First-principles data

H₂* → 2 H* on O-precovered Ir(111) (9.7 O/nm²), surface cell area 1.03 nm² | RPBE//rev-vdW-DF2 (remark: the layer rearranges into a higher form than its reference, and a lower one may exist; the barrier may be too high, as the path starts above the reactants' lowest state; a stray imaginary mode, so a lower structure may lie near; the search may have missed a lower arrangement of the layer; DFT didn't follow the whole path) | activation energy of the reverse reaction from the separately adsorbed products 0.33 eV
splitting of adsorbed CO into adsorbed carbon and oxygen atoms on the (10-15) surface of ruthenium already carrying 14.8 oxygen atoms per square nanometer, surface cell area 1.35 nm² | RPBE//rev-vdW-DF2 (remark: the surface itself rearranges; the layer rearranges into a higher form than its reference, and a lower one may exist; the barrier may be too high, as the path starts above the reactants' lowest state; the search may have missed a lower arrangement of the layer) | activation energy of the reverse reaction from the separately adsorbed products 0.47 eV
surface reaction H₂(ad) → 2 H(ad) on Rh(111) with coadsorbed PF₃ (3.0 nm⁻²), surface cell area 1.01 nm² | r²SCAN+rVV10//rev-vdW-DF2 (remark: the same calculation in rev-vdW-DF2 missed its lab check on clean surfaces' barriers; the slab's lower magnetic state isn't used) | activation energy of the reverse reaction from the separately adsorbed products 0.62 eV | energy of the activated complex relative to the reactant in the gas phase -0.64 eV | transition-state energy relative to that on the clean surface, both referenced to the gas phase 0.00 eV
dissociation of adsorbed HF into F* and H* on Mo(110) at a F precoverage of 10.7 nm⁻², surface cell area 1.12 nm² | optB88-vdW//rev-vdW-DF2 (remark: the same calculation in rev-vdW-DF2 missed its lab check on clean surfaces' barriers; the layer rearranges into a higher form than its reference, and a lower one may exist; the layer has a lower arrangement that the search missed) | activation energy of the reverse reaction from the separately adsorbed products 1.68 eV
hydrogen transfer to the surface (Si₂H₆* → SiH₃SiH₂* + H*) on Si-terminated C54-TiSi₂(111) with an initial Cl adatom density of 10.3 nm⁻², surface cell area 1.36 nm² | rev-vdW-DF2 (remark: this method missed its lab check on clean surfaces' barriers; the surface itself rearranges; the layer rearranges into a lower form than its reference; an adsorbed state may be short-lived; the layer rearranges into a higher form than its reference, and a lower one may exist; the layer has a lower arrangement that the search missed; the barrier may be too high, as the path starts above the reactants' lowest state; counts from the reactant's rearranged layer; the top may be too high, as its layer is in a higher form than the reactant's; may include a further rebuilding of the surface) | activation energy of the reverse reaction from the separately adsorbed products 1.84 eV
reaction Si3H8* → SiH3SiH2* + SiH3* on Si-terminated tetragonal MoSi2(112) precovered with 16.9 Si per nm², surface cell area 1.24 nm² | RPBE//rev-vdW-DF2 (remark: the surface itself rearranges; the layer rearranges into a lower form than its reference; the layer has a lower arrangement that the search missed; counts from the reactant's rearranged layer) | activation energy of the reverse reaction from the separately adsorbed products 2.41 eV
reaction HCl* → Cl* + H* on Co/Si-terminated CoSi(100) precovered with 8.5 Cl per nm², surface cell area 1.17 nm² | RPBE//rev-vdW-DF2 (remark: the surface itself rearranges; the layer rearranges into a higher form than its reference, and a lower one may exist) | activation energy of the reverse reaction from the separately adsorbed products 0.42 eV